chromium gallium carbide [R-3m] / DFT (PBEsol) / lattice constant a 2.837 Å / lattice constant c 18.86 Å / density 7.036 g/cm³ / mean distance to the nearest neighbour 2.122 Å / shortest distance between two atoms 1.942 Å; vs experiment: Cr2GaC (P63/mmc): density 6.81 g/cm³ (theoretical density from lattice parameters)
intermetallic Pt₂Al [Pnma], (100) facet, 10.8 Å thick film / r2SCAN meta-GGA / density of states within about 0.2 eV of the Fermi level 0.374 states/eV per atom
Pd5Sn [Cmme], (110) surface, 6.8 Å film / r2SCAN meta-GGA / surface energy 1.36 J/m2
Si5C3 [P3m1], (11-20) surface, 7.9 Å film / DFT (PBEsol) / surface energy 1.47 J/m2
intermetallic MnFe₂PtNi₂ [P4mm], (110) facet, 5.6 Å thick film / HSE06 hybrid DFT (remark: not the ground state; doubtful: it includes the strain energy of another functional's geometry) / surface energy 1.80 J/m2
zirconium titanium silicide ZrTiSi₄ [P-1], (010) facet, 5.0 Å thick film / HSE06 hybrid DFT (remark: doubtful: it includes the strain energy of another functional's geometry) / surface energy 1.63 J/m2
intermetallic Mg₆In₈Ga [R-3] / PET-MAD-S 1.6 (machine-learned potential) / elastic constant C44 9.91 GPa / Poisson's ratio (Hill average) 0.397 / longitudinal speed of sound in a polycrystal 3.152 km/s / transverse speed of sound in a polycrystal 1.304 km/s / elastic Debye temperature 153.5 K
SrCa2YSe4 [P2/m] / MS0 / density of states within about 0.4 eV of the Fermi level 0.268 states/eV per atom
lutetium scandium tantalum oxide LuScTa₂O₈ [P2] / r2SCAN meta-GGA / density 8.102 g/cm³ / mean distance to the nearest neighbour 1.966 Å / lattice constant a 4.919 Å / lattice constant b 5.714 Å / lattice constant c 5.180 Å / β of the conventional cell 92.49 °
strontium calcium manganese oxide SrCaMnO₄ [I4mm] / r²SCAN+rVV10 / largest spin moment on one atom 2.511 μB
intermetallic Pt₆PdAl [P4/mmm] / DFT-LDA / density of states within about 0.4 eV of the Fermi level 0.950 states/eV per atom
intermetallic Mg₅Zn [R32], (10-10) facet, 9.2 Å thick film / r2SCAN meta-GGA / surface energy 0.77 J/m2